Calculated properties

Crystal	Symmetry	System	Theory	Remark	Result
α-cristobalite SiO2(101) with 4.9 single silanols per nm²	-	band of the Hf-O stretch of OH bonded to Hf (mixed with the bend of OH bonded to Hf; the 3rd highest in wavenumber of 3 such; 2 modes per cell) at the reacting site before the step Hf-O-H* + InMe3 → Hf-O-InMe2* + CH4 (earlier: HfCl4 binds at O-H and loses Cl as HCl, then H2O replaces the grafted group's Cl with OH, releasing HCl (three times)), 1.6 nm² cell	rev-vdW-DF2	such values missed their lab check in r2SCAN+rVV10	harmonic freq. (intensity-weighted avg.) 531 cm^-1
bare MgO(100)	-	ordered monolayer of the alcohol C10H5F17O (R-OH → RO* + H*, R = 1H,1H,2H,2H-perfluorodecyl, H* on a surface anion), 3.25 molecules per nm², 2 per cell	optB88-vdW on rev-vdW-DF2 geometries	not checked against measurements; protons moved, so the layer isn't quite the equation's product	energy of reaction per attached molecule starting from the unfunctionalised substrate and the gas (negative if downhill) -2.03 eV
a-In–Ga–Zn–O with cation ratio In:Ga:Zn = 1:4:1	-	O atom (bonded to 2 In and 1 Zn at 1.89 to 2.12 Å), quenched structure 5, no defects	LAK on r2SCAN geometries	such values missed their lab check; a learned potential made the glass	¹⁷O quadrupole coupling C_Q (eQV_zz/h) 4.46 MHz
bare a-HfO₂	-	O atom (bonded to H and C, and to Hf of the surface; donating an H bond to O) of intact adsorbed EtOH, at a coverage of 0.84/nm²	HSE06 ΔSCF on r2SCAN+rVV10 geometries	its lab check passed, but had no case like this; one small patch, and a learned potential made the glass; at best metastable, as a reacted form is lower	O 1s binding energy (referenced to the vacuum level of the adsorbate-free surface, calibrated to one measured line) 537.87 eV; O 1s CLS relative to the substrate component 2.25 eV
cubic BAs	F-43m	Sn on B's site, in its lowest form at each charge	hybrid DFT (HSE06)	not checked against measurements	defect relaxation volume for q = 0 23.5 Å3; strain derivative of the formation energy in charge state 0 under tensile biaxial strain in the (001) plane -325 meV/%; formation energy change per unit tensile strain under [110] uniaxial stress, defect charge 0 -159 meV/%
otherwise H-covered 4H-SiC(0001) with bilayer steps	-	reaction H(g) + NH2* → NH* + H2(g) (abstraction by a radical) at a surface C atom at a step's edge, a neighbouring C bears H, 2.62 nm² cell	r2SCAN+rVV10	-	d(H–H) at the TS (bond formed) 1.01 Å; TS bond length of the N–H bond that is cleaved 1.20 Å; lower bound on the imaginary mode frequency at the first-order saddle point 1341 cm^-1
a-In–Ga–Zn–O with cation ratio In:Ga:Zn = 2:1:3	-	H atom (neighbours In at 1.74 Å (which has 5 O); nearest O at 2.46 and 2.51 Å) at an O vacancy holding one H (charge -1; as H on metal; the missing O was bonded to 1 In, 1 Ga and 1 Zn; nearest metals Zn at 1.7 Å, Ga at 1.7 Å, In at 2.3 Å, In at 2.8 Å and Zn at 3.2 Å)	LAK on r2SCAN geometries	such values missed their lab check, which had only other elements; a learned potential made the glass; it may ionize in a larger cell; metals trap two of the electrons, and in HSE06 such forms are almost never as stable as charge +1	²H quadrupolar coupling constant (C_Q) 0.064 MHz; ηQ 0.07
Si vacancy–H complex near the Si₄O₅N₂/Si(001) interface	-	d_int = 3.4 Å (in Si, from interface #1)	hybrid DFT (HSE06)	one site in one model; this method missed its lab check	a_iso (29Si, atom with the most spin, q = -2) -697.3 MHz
bare NiAl(110) surface	-	ordered monolayer of the phosphonic acid C12H24F3O3P (R-PO(OH)2 → RPO3H* + ½ H2, R = 12,12,12-trifluorododecyl), molecules packed at 4.33 per nm², 1 to a cell	rev-vdW-DF2	this kind of calculation missed its lab check; such tilts were far too large	chain tilt θt away from the perpendicular to the surface 37 degrees
Al₂Au	Fm3̄m	freestanding 0.69 nm thick membrane with (111) surface orientation, made, [101̄] transport at 300 K, 6 atomic layers, two Al-terminated surfaces with an as-cut outer Al–Au interlayer distance of 0.87 Å	PBEsol + non-self-consistent spin-orbit coupling on rescaled r2SCAN geometries	not checked against measurements	Sharvin conductance per unit width with EF shifted by -0.2 eV 5.52 G₀/nm; Sharvin conductance per unit width with EF shifted by -0.1 eV 5.35 G₀/nm; Sharvin conductance per unit width with EF shifted by +0.1 eV 7.60 G₀/nm; Sharvin conductance per unit width with EF shifted by +0.2 eV 6.44 G₀/nm
amorphous oxide of In and Ga in the atomic ratio 2:1	-	O atom (bonded to 3 In and 1 Ga; 3.30 Å from the defect) at an O vacancy holding two H (charge +2; as one H on metal and a hydroxyl; the missing O was bonded to 2 In and 2 Ga; nearest metals Ga at 1.9 Å, In at 2.2 Å, In at 2.3 Å, Ga at 3.3 Å and Ga at 3.5 Å)	HSE06 on r2SCAN geometries	such values missed their lab check; a learned potential made the glass	¹⁷O quadrupole coupling C_Q (eQV_zz/h) 2.86 MHz
the reaction HfCp(NH)Cl* → HfCpCl* + NH* on Hf/N-terminated HfN(100)	-	-	harmonic transition-state theory on r2SCAN+rVV10//rev-vdW-DF2	the same calculation in rev-vdW-DF2 missed its lab check on barriers	log10 k_fwd (s⁻¹) at 200 °C -9.2; log10 k_fwd (s⁻¹) at 300 °C -5.2; log10 k_fwd (s⁻¹) at 400 °C -2.5; base-10 logarithm of the per-site reverse rate constant in s⁻¹ at 300 °C and unit coverages 7.3
the aqueous oxidation of the Ge-Si bond of Ge(SiH3)2(OH)-SiH3 (a cluster model of SiGe) by H2O2 with HF	-	3 further explicit waters, etchant at 1 mol/L, its parts already together, multistep oxidation	LC-ωPBE-D3(BJ)/SMD//B3LYP-D4	this method missed its lab check; the change with temperature is unreliable; ωB97M-V's barriers for Ge and SiGe are far above those from measured etch rates	common logarithm of the transition-state theory (TST) rate per bond per second with 1 molar pre-associated etchant at 80 °C -5.9
zinc-blende SiGe	F-43m	C on Si's site next to a vacancy of Ge, an ordered alloy, net spin 1 μB at charge -1 and 0 μB at charge -2	HSE06 + one-dimensional multiphonon theory	the same atoms are lower as another defect; from an extrapolated curve; other routes probably dominate; such values missed their lab check badly, and real capture can be far faster	direct MPE hole capture cross section at 300 K (initial charge -2) 1.6e-20 cm²; direct MPE hole capture cross section at 150 K (initial charge -2) 4.9e-23 cm²; direct MPE hole capture cross section at 450 K (initial charge -2) 6.6e-19 cm²; direct multiphonon hole capture coefficient at 300 K for the defect in charge state -2 2.7e-13 cm³/s; local Arrhenius activation energy of the cross-section for capturing a hole at charge -2, near 300 K 0.24 eV
Si(100)-(2×1), with one OH and one H on each dimer, and every OH on the same side of the row	-	C atom (in a molecule with no bond to the surface; bonded to 3 H and Si; one of 3 alike) of intact adsorbed SiMe3(OMe), coverage 0.85 per nm²	r2SCAN ΔSCF on r2SCAN+rVV10 geometries	its lab check passed, but had no case like this; the surface is metastable, as it has a lower form	C 1s binding energy (referenced to the vacuum level of the adsorbate-free surface, calibrated to one measured line) 289.48 eV
2H-MoSe₂	-	Ca-on-Mo substitution	r2SCAN+rVV10	this charge state isn't settled	Bader charge of the Ca atom in charge state -3 1.27 e
beta-Ga2O3	C2/m	Ir on Ga's site, charge +1, spin 1/2, on the Ga site with 6 O at a mean 2.00 Å, about Cs symmetry, nucleus: O with 2 Ga at 1.86 to 1.98 Å and 1 Ir at 1.99 Å, 1.99 Å from the atom with the most spin, mean of 2 alike	r2SCAN on HSE06 geometries	in a test radical the isotropic part was over 25% off the all-electron value	isotropic ¹⁷O hyperfine constant A_iso -8.89 MHz; anisotropic ¹⁷O hyperfine coupling constant b (A∥ = a + 2b) -8.18 MHz
aqueous WO₂(OH)-OWO₂OH + OH⁻ reaction (W–O cleavage, WO₃ cluster model)	-	microsolvated by 2 additional H2O, c(etchant) = 1 mol/L, bond hydrolysis	ωB97M-V/SMD//B3LYP-D4	this method missed its lab check; rough, as its top isn't a saddle; the metal has fewer neighbors than in many solids, so may react far more easily than its film; the metal may hold too few waters; ωB97M-V's barriers on metals are below measured ones; forms with a further bridge, which can be much lower, were left out	ΔG‡ at 25 °C (maximum rise in G from the reactants or any prior minimum) 25.2 kJ/mol; common logarithm of the transition-state theory (TST) rate per bond per second in 1 molar etchant at 25 °C 8.4
wurtzite GaN	P6₃mc	Li-on-Ga substitution paired with a S-on-N substitution, charge 0, spin 1/2, about Cs symmetry, nucleus: Ga with 4 N at 1.93 to 1.94 Å, 1.94 Å from the atom with the most spin, mean of 2 alike	hybrid DFT (HSE06)	the isotropic part lacks core polarization	⁶⁹Ga isotropic hyperfine coupling -101 MHz; b(⁶⁹Ga) (axial hf term, A∥ = a + 2b) 0.66 MHz
the aqueous cleavage of the Si-C bond of SiH-CH2 at a corner of the cage Si4(CH2)6, whose other corners bear H (a cluster model of SiC) by F⁻	-	3 further explicit waters, etchant at 1 mol/L, associative path	ωB97M-V/SMD//B3LYP-D4	this method missed its lab check	electronic energy of the pre-reaction complex with respect to the separated reactants -24.8 kJ/mol; relative electronic energy of TS1 (Si–F bond forming, separated reactants = 0) 65.2 kJ/mol; electronic energy of the adduct intermediate relative to the separated reactants 55.5 kJ/mol; electronic energy of transition state 2, where the silicon–carbon bond breaks and 2 hydrogen transfers occur, relative to infinitely separated reactants 113.0 kJ/mol; product complex (PC) electronic energy relative to infinitely separated reactants -30.1 kJ/mol
monoclinic ZrO₂	P2₁/c	Ca-on-Zr substitution paired with a H interstitial defect, ground-state configuration in each charge state	DD-r2SCAN	not checked against measurements	trace of the relaxation volume tensor for q = -1, EF at the VBM 8.9 Å3; defect relaxation volume in charge state -1 at EF = E_CBM 8.6 Å3; ∂E^f/∂ε_biax, (001) plane, tensile ε > 0, q = -1, EF = VBM -172 meV/%; strain sensitivity of the charged-state formation energy at the VBM, q = -1, uniaxial tensile stress along [100], signed per unit tensile strain -110 meV/%
amorphous In-Zn oxide (In:Zn = 5:1)	-	O atom (bonded to 1 In and 3 Zn; 3.53 Å from the defect) at an O vacancy (charge +2; the missing O was bonded to 1 In and 2 Zn; nearest metals In at 2.2 Å, Zn at 2.3 Å, Zn at 2.5 Å, In at 3.2 Å and In at 3.7 Å)	DFT (r2SCAN)	such values missed their lab check; a learned potential made the glass	¹⁷O quadrupole coupling C_Q (eQV_zz/h) -3.13 MHz; ηQ 0.75
gaseous GaCl(NH2)	-	name: amidochlorogallium	G0W0@ωB97X-D3(BJ)//ωB97X-D3(BJ)	not checked against measurements	binding energy of occupied level 1, counted from the highest, with levels of like energy grouped 8.8 eV; binding energy of occupied level 2, counted from the highest, with levels of like energy grouped 10.3 eV; binding energy of occupied level 3, counted from the highest, with levels of like energy grouped 11.6 eV; binding energy of occupied level 4, counted from the highest, with levels of like energy grouped 11.8 eV; binding energy of occupied level 5, counted from the highest, with levels of like energy grouped 12.6 eV; binding energy of occupied level 6, counted from the highest, with levels of like energy grouped 13.1 eV
the reaction SiH2I2* → SiHI2* + H* on Co/Si-terminated CoSi(100) precovered with 20.5 Co per nm²	-	1.17 nm² cell	RPBE//rev-vdW-DF2	not checked against measurements; an adsorbed state may be short-lived; it may split as it lands	ΔEr (each adsorbed species calculated separately) -1.69 eV